crystal & space group & case & functional & result \\
\hline
KLaTi2O6 & Amm2 & +3.38% shear strain between [100] and [001] & GGA-PBE & mean electron effective mass 1.02 electron masses \\
BaCaHfSnO6 & F-43m & - & DFT-LDA & theoretical smallest direct gap 3.808 eV \\